Computed values

* orthorhombic KSi2N3 in Cmc21: r2SCAN net magnetization 0.00 μB per atom